Relaxed structures from a DFT study of the gas-phase ligand exchange SiHCl(CH3)2 + AlH3 → SiH2ClCH3 + AlH2(CH3)

They can include metastable forms and fragments. Learned potentials proposed many of the starting structures.

The reactants' complex (1 Al, 2 C, 1 Cl, 10 H and 1 Si atoms, singlet), relaxed in ωB97X-D3(BJ):
15
pbc="F F F"
C 1.896 -0.772 -0.006
H 2.687 -0.451 0.692
H 1.871 -0.073 -0.855
H 2.151 -1.776 -0.379
Si 0.265 -0.781 0.864
H 0.197 -1.826 1.912
C -0.302 0.864 1.489
H -1.327 0.807 1.886
H 0.369 1.192 2.301
H -0.278 1.62 0.691
Cl -1.183 -1.476 -0.531
Al -1.574 0.539 -1.937
H -2.628 1.282 -1.002
H -0.07 1.075 -1.887
H -2.074 -0.224 -3.238
